First-principles data

CaZn2GaAl, thin (100)-oriented layer, thickness ≈ 10 Å, indexed as {100} in the underlying tetragonal cell, In substituted for the outermost Al by HSE06 → workfunction 4.1 eV
Pb4SnSe5(100) surface [C2/m], 18.6 Å thin film by HSE12 → CBM depth below vacuum 3.7 eV
HfCoAl2, thin (001)-oriented layer, thickness: approx. 13 Å, indexing: ordered cell by r²SCAN → DOS near EF (about ±0.2 eV) 0.369 states/eV per atom
YHOSe(010) surface [P21/m], 5.9 Å thin film by HISS → CBM depth below vacuum 1.9 eV
Sc2BiSe [R-3m] by r²SCAN → volume per atom 24 Å^3/atom
MgScRhPt [F-43m] by PET-MAD-S 1.6 (machine-learned potential) → volume per atom 16 Å^3/atom
rock-salt TaC, Zr substituting for Ta (Zr_Ta), 1-in-27 replacement by PBEsol → substitution energy -0.7 eV
CaCu2Zn2 [I4/mmm], neutral vacant Ca site (Va_Ca), 25 atoms per supercell by PBEsol → DOS near EF (about ±0.4 eV) 0.419 states/eV per atom
Ca4Mg(001) surface [I4/m], 10.0 Å thin film by MEAM (force field) → surface energy per unit area 0.5 J/m^2
TaCo3 [I4/mmm], Nb substituting for Ta (Nb_Ta), 1-in-8 replacement by PBEsol → DOS near EF (about ±0.4 eV) 1.216 states/eV per atom, near-EF spin polarization -27.81 %, net spin magnetisation per cell 16.03 μB, largest local magnetic moment (spin contribution) 0.907 μB
Sc2CuGa2 [P4/mbm] by PET-OMat-S (machine-learned potential) → ΔEf -0.5 eV/atom
LiSbO2 [P21/m] by PBEsol → avg. distance from Li to its 4 NNs 2.009 Å
Ba3In2Ge2 [Immm] by r2SCAN+SOC → DOS near EF (about ±0.2 eV) 0.363 states/eV per atom
CsUAgSe3 [Cmcm] by HSE06 → DOS near EF (about ±0.4 eV) 0.000 states/eV per atom, largest local magnetic moment (spin contribution) 1.952 μB
Ti2Co3NiSi2Ge2 [C2] by LDA (remark: doubtful: it includes the strain energy of another functional's geometry) → mixing energy relative to Ti2Co3NiSi4 and Ti2Co3NiGe4 in the C222 structure 0.910 meV atom⁻¹
HfRh4Ga3 [P4/mmm], Si substituting for Ga (Si_Ga) (site 2 of 3), 1-in-12 replacement by r2SCAN+SOC → DOS near EF (about ±0.4 eV) 0.360 states/eV per atom
Pd7Cu5, thin (100)-oriented layer, thickness ≈ 7 Å, indexed as {10-10} in the underlying hexagonal cell, Li substituted for the outermost Cu by r²SCAN → workfunction 4.4 eV
TiVRuSn [F-43m], (110) surface, 4.4 Å film by r²SCAN → surface energy per unit area 1.9 J/m^2
Sb2H8IBr [P4mm] by HSE06+D3 → mixing energy relative to SbH4Br and SbH4I in the P4/nmm structure 4.459 meV atom⁻¹, VRH Poisson's ratio 0.302
Bi2Sb4Se9 [P-1] by HSE06+D3 → mixing energy relative to Bi2Se3 and Sb2Se3 in the R-3m structure -2.901 meV atom⁻¹
Na2Li2NpO5 [Cm] by HSE12s → magnetic moment 0.1 Bohr magnetons per atom
Nb5Te4 [I4/m], Ir substituting for Nb (Ir_Nb) (7-fold site), 1-in-15 replacement by HSE06 → substitution energy 1.1 eV
rhombohedral Mn5Al8, Sb substituting for Al (Sb_Al) (next to 7 Al and 5 Mn), 1-in-16 replacement by PBEsol (remark: doubtful: the cells may be in different spin or electronic states, so their differences needn't come from the stated change) → near-EF spin polarization -6.47 %, net spin magnetisation per cell 1.719 μB, largest local magnetic moment (spin contribution) 1.065 μB
Zn2PBr [P-4m2], neutral P-on-Zn antisite, 32-atom cell by vdW-DF2 → net spin magnetisation per cell 1 μB, largest local magnetic moment (spin contribution) 0.614 μB